| compound | symmetry | system | method | remark | E_f [eV] |
|---|---|---|---|---|---|
| orthorhombic Ir2AuZn4 | Cmmm | point defect Vac_Au[0], vs. pure elements, 28 atoms/cell | DFT-LDA | doubtful: it includes the strain energy of another functional's geometry | 1.81 |
| tetragonal RhPd8 | I4/mmm | point defect Vac_Pd[0] (next to 11 Pd and 1 Rh), supercell size: 27 atoms, chemical potential limit: Rh-rich | HSE06 hybrid DFT | doubtful: it includes the strain energy of another functional's geometry | 1.35 |
| Ge6S3SeTe2 | Pm | neutral Se vacancy, 48-atom cell, from the pure elements | r2SCAN meta-GGA | doubtful: it includes the strain energy of another functional's geometry | 2.02 |
| ZrCuGaS3 | Cmcm | neutral Cu-on-S antisite (3-fold site), 36-atom cell, from the pure elements | HSE06 hybrid DFT | doubtful: it includes the strain energy of another functional's geometry | 3.53 |
| trigonal BaGeOsO6 | P312 | point defect Ba_i[0], vs. pure elements, 27 atoms/cell | r²SCAN+D3(BJ) | - | -1.42 |
| orthorhombic V15Co | Cmmm | point defect Va_V[0] (site 3 of 7), supercell size: 32 atoms, chemical potential limit: Co-rich | r2SCAN meta-GGA | - | 2.17 |
| hexagonal SrHf3As4 | P6_3/mmc | point defect Vac_As[0] (next to 6 Hf), vs. pure elements, 48 atoms/cell | r2SCAN meta-GGA | - | 3.16 |
| tetragonal TiVC | I-4m2 | point defect Va_C[0] (next to 2 Ti and 4 V), vs. pure elements, 30 atoms/cell | MS1 | doubtful: it includes the strain energy of another functional's geometry | 2.33 |
| tetragonal HfSiS | P4/nmm | point defect Vac_S[0], vs. pure elements, 24 atoms/cell | PET-OMAD-S (machine-learned potential) | - | 3.57 |
| In4GaPSb4 | Cm | neutral In-on-Sb antisite (site 1 of 4), 30-atom cell, from the pure elements | DFT (PBEsol) | - | 1.39 |
| ScZrSi | P4/nmm | neutral Sc-on-Zr antisite, 24-atom cell, from the pure elements | DFT (PBEsol) | - | 0.07 |
| monoclinic Sc3ZrO | Cm | point defect Vac_Sc[0] (site 2 of 4), vs. pure elements, 30 atoms/cell | DFT (PBEsol) | - | 2.24 |
| tetragonal HfZr2Ti2N5 | I4mm | point defect Vac_Ti[0] (site 1 of 2), vs. pure elements, 50 atoms/cell | PET-OMAD-S (machine-learned potential) | - | 2.78 |
| rhombohedral Mo2Se3Te | R3m | point defect Vac_Se[0] (site 3 of 3), vs. pure elements, 24 atoms/cell | MACE-MPA-0 (machine-learned potential) | doubtful: it includes the strain energy of another functional's geometry | 2.64 |
| monoclinic In3Al2N3As2 | Cm | point defect Li_i[0], vs. pure elements, 30 atoms/cell | r2SCAN meta-GGA | - | 0.01 |
| BaMgAuZn | R3m | neutral Mg vacancy, 32-atom cell, from the pure elements | DFT (PBEsol) | - | 1.05 |